Computed values

1. Sr5Bi2O2 (space group P4/mmm, no. 123): DFT (r2SCAN) LTC in the direction of easiest heat flow at 300 K from the phonon Boltzmann equation at the r2SCAN level 2.27 W/(m·K)
2. Cd2Sn2SbP3 (space group C2, no. 5): r2SCAN+rVV10 LTC in the direction of easiest heat flow at 300 K from the phonon Boltzmann equation at the r2SCAN level 9.25 W/(m·K)
3. Li2HgSiTe4 (space group I-42m, no. 121): DFT (r2SCAN) LTC in the direction of easiest heat flow at 300 K from the phonon Boltzmann equation at the r2SCAN level 1.71 W/(m·K), r2SCAN isotope effect P = (κ_pure − κ_nat)/κ_nat on the lattice thermal conductivity at 300 K 1.1 %
4. MgZnS2 (space group Pna21), temperature: 300: r2SCAN+rVV10 LTC in the direction of easiest heat flow at 300 K from the phonon Boltzmann equation at the r2SCAN level 13.45 W/(m·K), direction-averaged phonon thermal conductivity of the isotopically pure crystal at 300 K from the Boltzmann transport equation with r2SCAN 13.10 W/(m·K), fractional four-phonon contribution to the inverse lifetime of heat-carrying phonons at 300 K from Boltzmann transport theory at the r2SCAN level 9.3 %, phonon mean free path at 50% cumulative lattice thermal conductivity at 300 K (BTE, r2SCAN) 180.1 nm, lattice contribution to the thermal conductivity along a at 300 K (Boltzmann transport, r2SCAN functional) 12.09 W/(m·K), b-axis lattice thermal conductivity at 300 K from the Boltzmann transport equation with r2SCAN 12.56 W/(m·K)
5. stannite-type CuZn2GaSe4: r2SCAN+rVV10 LTC in the direction of easiest heat flow at 300 K from the phonon Boltzmann equation at the r2SCAN level 10.85 W/(m·K)
6. Ba2ZnP2 (space group Ibam, no. 72): r2SCAN+rVV10 LTC in the direction of easiest heat flow at 300 K from the phonon Boltzmann equation at the r2SCAN level 2.64 W/(m·K)
7. ZnBeGe2N4 (space group Pc, no. 7), temperature: 300, grain: 20: DFT (r2SCAN) LTC in the direction of easiest heat flow at 300 K from the phonon Boltzmann equation at the r2SCAN level 45.25 W/(m·K), direction-averaged phonon thermal conductivity of the isotopically pure crystal at 300 K from the Boltzmann transport equation with r2SCAN 47.93 W/(m·K), fractional four-phonon contribution to the inverse lifetime of heat-carrying phonons at 300 K from Boltzmann transport theory at the r2SCAN level 2.1 %, phonon mean free path at 50% cumulative lattice thermal conductivity at 300 K (BTE, r2SCAN) 230.7 nm, lattice contribution to the thermal conductivity along a at 300 K (Boltzmann transport, r2SCAN functional) 40.43 W/(m·K), b-axis lattice thermal conductivity at 300 K from the Boltzmann transport equation with r2SCAN 43.54 W/(m·K)
8. BeZnSn2As4 (space group I-4, no. 82), temperature: 300: DFT (r2SCAN) LTC in the direction of easiest heat flow at 300 K from the phonon Boltzmann equation at the r2SCAN level 19.23 W/(m·K), direction-averaged phonon thermal conductivity of the isotopically pure crystal at 300 K from the Boltzmann transport equation with r2SCAN 19.41 W/(m·K), fractional four-phonon contribution to the inverse lifetime of heat-carrying phonons at 300 K from Boltzmann transport theory at the r2SCAN level 10.1 %, phonon mean free path at 50% cumulative lattice thermal conductivity at 300 K (BTE, r2SCAN) 202.9 nm, lattice contribution to the thermal conductivity along a at 300 K (Boltzmann transport, r2SCAN functional) 19.23 W/(m·K), b-axis lattice thermal conductivity at 300 K from the Boltzmann transport equation with r2SCAN 19.23 W/(m·K)